First-principles data

r2SCAN predicts that SnMnS3 in P21/m, No. 11 has a D(E) averaged from about 0.2 eV below to about 0.2 eV above E_F of 0.251 states/eV per atom, a degree of spin polarisation around E_F of 72.88 % and a maximum local spin moment of 3.207 Bohr magnetons.
HSE06+D3(BJ) gives In3Te4 in R-3m, No. 166 a D(E) averaged from about 0.2 eV below to about 0.2 eV above E_F of 0.185 states/eV per atom.
LDA (VWN) predicts that MgSn2Sb2 in R-3m, No. 166 (on the lattice of MgSn2As2) has a D(E) averaged from about 0.2 eV below to about 0.2 eV above E_F of 0.285 states/eV per atom.
PBEsol gives NbRh2Co in P4/mmm, No. 123 a D(E) averaged from about 0.2 eV below to about 0.2 eV above E_F of 0.705 states/eV per atom and a Fermi velocity averaged over the Fermi surface of 4.039 10⁵ m/s.
r2SCAN predicts that CuGe4Se5 in Immm has a D(E) averaged from about 0.2 eV below to about 0.2 eV above E_F of 0.340 states/eV per atom.
HSE06 predicts that ZrTa2Se4Te2 in P3m1, No. 156 (on the lattice of ZrPt2Se4Te2) has a D(E) averaged from about 0.2 eV below to about 0.2 eV above E_F of 0.409 states/eV per atom.
LDA gives MnFe2Al4 in R-3m (remark: not the ground state) a D(E) averaged from about 0.2 eV below to about 0.2 eV above E_F of 0.587 states/eV per atom, a degree of spin polarisation around E_F of -17.05 % and a maximum local spin moment of 2.654 Bohr magnetons.
r2SCAN+rVV10 gives Hf4TiTa in Amm2, No. 38 a D(E) averaged from about 0.2 eV below to about 0.2 eV above E_F of 1.579 states/eV per atom.
LDA gives TiO in P-62m (remark: doubtful: the average over energy may be far from the value at the Fermi level itself, and can even change the other way) a D(E) averaged from about 0.2 eV below to about 0.2 eV above E_F of 0.172 states/eV per atom.
r2SCAN gives IrCu in Pm-3m, No. 221 a D(E) averaged from about 0.2 eV below to about 0.2 eV above E_F of 0.804 states/eV per atom, a Fermi velocity averaged over the Fermi surface of 4.898 10⁵ m/s, a degree of spin polarisation around E_F of -21.61 % and a maximum local spin moment of 0.734 Bohr magnetons.
optPBE-vdW predicts that NiCu6Zn in P4/mmm, No. 123 has a D(E) averaged from about 0.2 eV below to about 0.2 eV above E_F of 0.370 states/eV per atom.
MS-PBEl predicts that In4N2PAs in P3m1, No. 156 has a D(E) averaged from about 0.2 eV below to about 0.2 eV above E_F of 0.115 states/eV per atom.
HSE06 gives MnCo4In3 in R-3m, No. 166 (+0.5% biaxial strain in the (0001) plane) a D(E) averaged from about 0.2 eV below to about 0.2 eV above E_F of 0.521 states/eV per atom, a degree of spin polarisation around E_F of -54.15 % and a maximum local spin moment of 3.893 Bohr magnetons.
r2SCAN predicts that TiVN2 in R-3m, No. 166 (-0.75% biaxial strain in the (0001) plane) has a D(E) averaged from about 0.2 eV below to about 0.2 eV above E_F of 0.569 states/eV per atom, a strain energy of 2.030 meV per atom and a mean in-plane normal stress in the tension-positive convention of -4.336 GPa.
BEEF-vdW gives TiPd2Au4 in C2/m, No. 12 a D(E) averaged from about 0.2 eV below to about 0.2 eV above E_F of 0.540 states/eV per atom.
optB86b-vdW+SOC gives Co3Ni in Pm-3m, No. 221 (at 8 GPa) a D(E) averaged from about 0.2 eV below to about 0.2 eV above E_F of 1.061 states/eV per atom, a maximum local spin moment of 1.591 Bohr magnetons and a magnitude of the largest atomic orbital magnetic moment of 0.066 Bohr magnetons.